Calculated properties

formula & symmetry & case & functional & remark & isotropic ⁴³Ca hyperfine coupling a [MHz] & anisotropic ⁴³Ca hyperfine constant b (A∥ = a + 2b) [MHz] \\
\hline
alpha-Al$_2$O$_3$ & R-3c & Ca–Zr complex (Ca$_{\mathrm{Al}}$–Zr$_{\mathrm{Al}}$), charge -1, spin 1/2, about C3 symmetry, nucleus: Ca with 6 O at 2.09 to 2.29 Å, part of the defect, 2.84 Å from the atom with the most spin & PBEsol on HSE06 geometries & the isotropic part lacks core polarization & -4.87 & -0.71 \\
Si & - & Ca in an interstitial position, charge 0, spin 1, about C3v symmetry, nucleus: Ca with 10 Si at 2.56 to 2.82 Å, part of the defect and with the most spin & HSE06 & probably depends on the cell's size; the isotropic part lacks core polarization & -0.13 & 0.16 \\
bixbyite Y$_2$O$_3$ & - & Ca–Ge complex (Ca$_{\mathrm{Y}}$–Ge$_{\mathrm{Y}}$), charge +1, spin 1/2, on the Y site with 6 O at a mean 2.28 Å and the Y site with 6 O at a mean 2.28 Å, about C1 symmetry, nucleus: Ca with 6 O at 2.32 to 2.60 Å, part of the defect, 2.38 Å from the atom with the most spin & r2SCAN on HSE06 geometries & the isotropic part lacks core polarization & 3.01 & -0.08 \\
wurtzite AlN & P63mc & Ca on Al's site next to Mg on Al's site, charge 0, spin 1, about Cs symmetry, nucleus: Ca with 4 N at 2.18 to 2.25 Å, part of the defect, 2.22 Å from the atom with the most spin & HSE06 & the ground state is unsure; the isotropic part lacks core polarization & -22.8 & -3.51 \\
Ga1 N1 & - & Al–Ca complex (Al$_{\mathrm{Ga}}$–Ca$_{\mathrm{Ga}}$), charge 0, spin 1/2, about C1 symmetry, nucleus: Ca with 4 N at 2.20 to 2.26 Å, part of the defect, 2.26 Å from the atom with the most spin & PBEsol on HSE06 geometries & the isotropic part lacks core polarization & 4.33 & -4.63 \\
monoclinic HfO$_2$ & P2$_1$/c & Ca–Nb complex (Ca$_{\mathrm{Hf}}$–Nb$_{\mathrm{Hf}}$), charge 0, spin 1/2, about C1 symmetry, nucleus: Ca with 7 O at 2.21 to 2.40 Å, part of the defect, 2.27 Å from the atom with the most spin & r2SCAN on HSE06 geometries & this charge is never the stable one; the isotropic part lacks core polarization & 1.19 & -0.48 \\